DFT results

ordered Ga0.875Al0.125As [F-43m], point defect C_i, atomically ordered alloy | r2SCAN | Bader charge of the C atom in charge state +1: -1.45 e | Bader charge of the C atom in charge state 0: -1.49 e | Bader charge of the C atom in charge state -1: -1.49 e
clean InP(111)A-2×2, neutral C atom on P's site, 1.80 nm² cell | r2SCAN+rVV10 (remark: a carrier lies partly on the slab's underside; its electronic state is in doubt) | Bader charge of the C atom (in the second atomic layer (a fourfold site)): -1.39 e
clean GaP(110), neutral C atom on P's site, 1.25 nm² cell | r2SCAN+rVV10 | QTAIM charge of the C atom in the top atomic layer: -1.21 e | QTAIM charge of the C atom in the second atomic layer: -1.46 e | net atomic charge of C from Bader analysis, third layer: -1.45 e | q(C), Bader, 4th atomic layer: -1.45 e | Bader atomic charge of C in layer 6: -1.45 e
luzonite Ga3AlAs4 [P-43m], C on As's site, an ordered alloy | r2SCAN | Bader charge of the C atom in charge state -1: -1.80 e
ordered Ga0.75Al0.25P [P-43m], point defect C_P, atomically ordered alloy | r2SCAN | Bader charge of the C atom in charge state -1: -1.82 e